Computed values

[transition-state theory on ωB97M-V//r2SCAN+rVV10] non-crystalline HfO2 with 6.7 surface OH groups per square nanometer, reaction O-H* + HfCp(OMe)3 → O-Hf(OMe)3* + CpH (HfCp(OMe)3 = (cyclopentadienyl)trimethoxohafnium) at a full inhibitor layer of butanethiol (bound by BuSH + OH* → C4H9S* + H2O; 3.3 per nm²), cell footprint 1.19 nm², gas pressure set to 10 Pa (remark: not checked against measurements; one patch of a glass that a learned potential made; with estimated vibrations): lg(k/s⁻¹) for the reaction starting from the adsorbed state, 250 °C = -8.2